First-principles data

Calculations on Ge8Cd2SeS5Te4 [Cm] with PBEsol yield a ⟨d⟩ from the Ge site to its 6 NNs of 2.847 angstrom.

Calculations on GeSnS2Se2 [Cm] with r²SCAN+D3(BJ) yield a ⟨d⟩ from the Ge site to its 6 NNs of 2.513 angstrom.